Computed values

| crystal | system | functional | remark | z coordinate relative to the highest non-hydrogen atom of the slab without adsorbate [Å] |
|---|---|---|---|---|
| (101)-oriented α-cristobalite SiO₂ with surface concentrations of 2.4 × 10¹⁴ OSi(CH3)3/cm² and 2.4 × 10¹⁴ OH/cm² | F atom (in F3S; bonded to S; F-S 1.73 Å; one of 2 alike) of reacted SF4 (split into CH3F3S (with CH3 from the slab, with no bond to the surface) and F (on Si)), coverage 0.61 per nm² | r²SCAN+rVV10 | one of several forms of this termination; other products may be lower | 0.5 |
| hydroxylated m-HfO₂(-111) slab with 2.3 singly coordinated and 2.3 bridge-bonded OH groups per nm² of surface | C atom (in C5O5W; bonded to O and W; C-O 1.14 Å, C-W 2.07 Å; one of 4 alike) of the adsorbed product of the step W(CO)6 → W(CO)5* + CO, coverage 0.76 per nm² | r²SCAN+rVV10 | the product may have lower forms | 2.2 |
| bare α-Al2O3(0001) | Br atom (bonded to Ti, and to Al of the surface; Br-Ti 2.77 Å, Br-surface Al 2.39 Å; one of 2 alike) of intact adsorbed TiBr4, coverage 0.73 per nm² | r²SCAN+rVV10 | partly dissociated, with a bond stretched by over 18% | 2.5 |
| β-Si₃N₄ (0001) facet functionalized with OH at 6.0/nm² and NH at 6.0/nm² | N atom (in C11H24N3Zr; bonded to 2 C and Zr; N-C 1.45 Å, N-Zr 2.11 Å) of reacted ZrCp(NMe2)3 (turned into C11H24N3Zr (with H from the slab, on O)), coverage 0.67 per nm² | r²SCAN+rVV10 | the surface is metastable, as it has a lower form; other products may be lower | 3.9 |